First-principles data

- clean Si(001)-(2×1) surface, band of the scissor of SiH2 bonded to Ge and Si (one mode per cell) at the reacting site after the step Si2H6(g) → Si2H5* + H* (at neighbouring atoms of two dimers in one row (bare Si and bare Ge)), in-plane cell area of 2.4 nm²: DFT-PBEsol (remark: the product may have lower forms) harmonic wavenumber 845 cm^-1
- monoclinic HfO2 (P21/c), F on O's site next to interstitial H, charge -2, at a 4-fold site of O, C1 symmetry, local vibrational mode: the 2nd highest of 3: PBEsol at r2SCAN's lattice harmonic wavenumber 1378 cm^-1
- amorphous SiO2 with a surface OH density of 4.1 nm⁻², band of the bend of OH bonded to Si (mixed with the Si-O stretch of OH bonded to Si; motion of the slab's own bonds; the 3rd highest in wavenumber of 3 such; one mode per cell) at the reacting site after the step O-H* + SiH3(NiPr2) → O-SiH3* + HNiPr2, in-plane cell area of 1.5 nm²: r2SCAN+rVV10 (remark: such values missed their lab check in r2SCAN+rVV10; one small patch, and a learned potential made the glass; the product may have lower forms; less sure, as it couples to atoms that were held) harmonic wavenumber 877 cm^-1
- 4H-SiC, Be on the Si site paired with an interstitial O atom, 4H polytype, charge -2, Cs symmetry, local vibrational mode: the 4th highest of 5, mostly of atoms other than the defect's O and Be, in a phonon gap: DFT-r2SCAN (remark: its lab check passed, but had no case like this) harmonic wavenumber 676 cm^-1, harmonic wavenumber for ¹²C → ¹³C isotopic substitution at a site 1.87 Å from the Be atom of the defect 662 cm^-1
- gaseous PtCl3⁻, singlet, anion of: platinum trichloride: ωB97X-D3(BJ) harmonic frequency ω_1 (of 6 modes, lowest first) 96 cm^-1, harmonic frequency ω_2 (of 6 modes, lowest first) 119 cm^-1, harmonic frequency ω_3 (of 6 modes, lowest first) 123 cm^-1, harmonic frequency ω_4 (of 6 modes, lowest first) 340 cm^-1, harmonic frequency ω_5 (of 6 modes, lowest first) 344 cm^-1, harmonic frequency ω_6 (of 6 modes, lowest first) 392 cm^-1
- β-Si3N4(0001) with surface densities of 6.0 nm⁻² for NH2 and 6.0 nm⁻² for NH, band of the antisymmetric N-H stretch of NH2 bonded to Si (2 modes per cell) at the reacting site after the step N-H* + Hf(NMe2)4 → N-Hf(NMe2)3* + HNMe2, in-plane cell area of 1.5 nm²: r2SCAN+rVV10 (remark: such values missed their lab check in r2SCAN+rVV10; the product may have lower forms) ω_harm (intensity-weighted mean) 3589 cm^-1, anharmonic wavenumber ν̃_anh (Morse approximation) 3430 cm^-1, ν̃_harm with H replaced by ²H 2645 cm^-1
- α-Al2O3 (R-3c), C on Al's site next to C on O's site, charge -1, C1 symmetry, local vibrational mode: the 3rd highest of 3: DFT-r2SCAN (remark: its lab check passed, but had no case like this; may lie within the host's longitudinal optical band) harmonic wavenumber 911 cm^-1, harmonic frequency with both ¹²C atoms of the defect replaced by ¹³C 902 cm^-1
- ordered Hf0.5Zr0.5O2 (Pc), Y on the Zr site paired with an interstitial H atom, polar orthorhombic phase, Hf and Zr in alternate (001) planes, charge 0, C1 symmetry, local vibrational mode: the 3rd highest of 3, a bend or wag of H across its bond to O: PBEsol at r2SCAN's lattice (remark: may lie within the host's longitudinal optical band) harmonic wavenumber 814 cm^-1
- gaseous SeOCl⁻, triplet, anion of: chlorooxoselenium: ωB97X-D3(BJ) (remark: a ground state's spin is unsure) harmonic frequency ω_1 (of 4 modes, lowest first) 63 cm^-1, harmonic frequency ω_2 (of 4 modes, lowest first) 66 cm^-1, harmonic frequency ω_3 (of 4 modes, lowest first) 146 cm^-1, harmonic frequency ω_4 (of 4 modes, lowest first) 920 cm^-1
- wurtzite ZnO, Li on the Zn site paired with an interstitial H atom, charge 0, C3v symmetry, local vibrational mode: the highest of 5, mainly a stretch of O-H: RPBE at r2SCAN's lattice harmonic wavenumber 3667 cm^-1
- periclase (MgO), N on the O site paired with Na on the Mg site, charge +3, C1 symmetry, local vibrational mode: the 3rd highest of 3, mainly a stretch of Mg-N: DFT-r2SCAN (remark: its lab check passed, but had no case like this; may lie within the host's longitudinal optical band) harmonic wavenumber 732 cm^-1, harmonic frequency ω with nitrogen-15 substituted for the defect's nitrogen-14 atom 728 cm^-1
- gaseous PBr3⁻, doublet, anion of: phosphorus tribromide: ωB97X-D3(BJ) harmonic frequency ω_1 (of 6 modes, lowest first) 42 cm^-1, harmonic frequency ω_2 (of 6 modes, lowest first) 98 cm^-1, harmonic frequency ω_3 (of 6 modes, lowest first) 103 cm^-1, harmonic frequency ω_4 (of 6 modes, lowest first) 175 cm^-1, harmonic frequency ω_5 (of 6 modes, lowest first) 199 cm^-1, harmonic frequency ω_6 (of 6 modes, lowest first) 407 cm^-1
- H–Ge(100)(2×1) with one Ge–H bond per dimer atom, band of the symmetric C-H stretch of CH3 bonded to N (the lower in wavenumber of 2 such; 2 modes per cell) at the reacting site after the step Ge-H* + Hf(NEtMe)4 → Ge-Hf(NEtMe)3* + HNEtMe, in-plane cell area of 1.3 nm²: rev-vdW-DF2 (remark: the product may have lower forms) ω_harm (intensity-weighted mean) 2834 cm^-1
- (NH2 + H)/AlN(10-10) at full coverage (one NH2 atop each surface Al, one H atop each surface N), band of the antisymmetric Al-N stretch of NH bonded to three Al (mixed with the skeletal bend at NH bonded to three Al; one mode per cell) at the reacting site after the step N-H* + HfCl4 → N-HfCl3* + HCl, in-plane cell area of 0.9 nm²: rev-vdW-DF2 (remark: the product may have lower forms; less sure, as it couples to atoms that were held) harmonic wavenumber 685 cm^-1
- (NH2 + H)/GaN(10-10) at full coverage (one NH2 atop each surface Ga, one H atop each surface N), band of the wag of NH2 bonded to Ga (mixed with the rock of NH2 bonded to Ga; 6 modes per cell), in-plane cell area of 1.0 nm²: DFT-PBEsol ω_harm (intensity-weighted mean) 698 cm^-1
- β-Ga2O3, Li on the Ga site paired with an interstitial H atom, charge +1, at a 4-fold site of Ga, Cs symmetry, local vibrational mode: the highest of 2 found about its light atoms, mainly a stretch of O-H: PBEsol at r2SCAN's lattice (remark: further local modes may be missing) harmonic wavenumber 3490 cm^-1
- Si0.5Ge0.5(100)-(2×1) with the single dangling bond of every dimer atom passivated by H, loss peak (mostly the Si-H stretch of SiH bonded to two Ge and Si) in the infrared difference spectrum (after less before, reacting groups only, field normal to the surface, 20 cm-1 line width) of the step Si-H* + MoO2Cl2 → Si-MoO2Cl* + HCl, in-plane cell area of 1.2 nm²: r2SCAN+rVV10 (remark: one random arrangement of the alloy; the product may have lower forms) harmonic wavenumber 2158 cm^-1
- zincblende GaP, Ga monovacancy paired with an interstitial H atom, charge 0, C3v symmetry, local vibrational mode: the highest of 2, mainly a stretch of P-H: HSE06 at r2SCAN's lattice ω_harm (64-site cell, 1 k-point) 2382 cm^-1
- bixbyite In2O3 (Ia-3), interstitial N, charge 0, C1 symmetry, local vibrational mode: the 2nd highest of 3, an asymmetric In-N-In stretch: RPBE at r2SCAN's lattice (remark: its lab check passed, but had no case like this; may lie within the host's longitudinal optical band) harmonic wavenumber 636 cm^-1
- gaseous AlHI2, name: hydridodiiodoaluminium: ωB97X-D3(BJ) harmonic frequency ω_1 (of 6 modes, lowest first) 78 cm^-1, harmonic frequency ω_2 (of 6 modes, lowest first) 320 cm^-1, harmonic frequency ω_3 (of 6 modes, lowest first) 425 cm^-1, harmonic frequency ω_4 (of 6 modes, lowest first) 438 cm^-1, harmonic frequency ω_5 (of 6 modes, lowest first) 632 cm^-1, harmonic frequency ω_6 (of 6 modes, lowest first) 2014 cm^-1
- gaseous GaH2I⁻, doublet, anion of: dihydridoiodogallium: ωB97X-D3(BJ) harmonic frequency ω_1 (of 6 modes, lowest first) 182 cm^-1, harmonic frequency ω_2 (of 6 modes, lowest first) 470 cm^-1, harmonic frequency ω_3 (of 6 modes, lowest first) 568 cm^-1, harmonic frequency ω_4 (of 6 modes, lowest first) 716 cm^-1, harmonic frequency ω_5 (of 6 modes, lowest first) 1752 cm^-1, harmonic frequency ω_6 (of 6 modes, lowest first) 1764 cm^-1